First-principles data

ordered Ta0.75Nb0.25Ru in I4/mmm, ε_[110] = +1.6%, uniaxial by HSE06 → mean density of states in a window of roughly ±0.2 eV centred on E_F 0.603 states/eV per atom
Te3V in Cmcm, at p = 1 GPa by r2SCAN+D3(BJ) → mean density of states in a window of roughly ±0.2 eV centred on E_F 0.446 states/eV per atom
TiW2NiSi4 in Pm, +2.4% uniaxial strain along [010] by PBEsol → mean density of states in a window of roughly ±0.2 eV centred on E_F 0.695 states/eV per atom, ΔE vs. the undeformed cell 2.063 meV per atom, σ_uniaxial (tensile > 0) 2.533 GPa
Bi2Zn in P-3m1, strained +3.6% in shear between [1-100] and [0001] by HSE06 (remark: doubtful: the cells may differ in a second way, such as a distortion that only some of them made, so their differences needn't come from the stated change) → mean density of states in a window of roughly ±0.2 eV centred on E_F 0.311 states/eV per atom
Co3Mn5NiPt in P4mm by LDA (VWN) → mean density of states in a window of roughly ±0.2 eV centred on E_F 0.890 states/eV per atom, spin polarization near E_F 47.12 %, largest single-site spin moment (m_max) 3.187 μ_B
In2STe2 in P2/m by BEEF-vdW → mean density of states in a window of roughly ±0.2 eV centred on E_F 0.356 states/eV per atom
ordered Ta0.5Nb0.5Pd3 in P-6m2, +2% biaxial strain parallel to (11-20) by HSEsol+SOC → mean density of states in a window of roughly ±0.2 eV centred on E_F 0.385 states/eV per atom
Au4BaSn4Sr in P4mm by r2SCAN (remark: doubtful: the k-mesh, or the interpolation on it, may be too coarse) → mean density of states in a window of roughly ±0.2 eV centred on E_F 0.434 states/eV per atom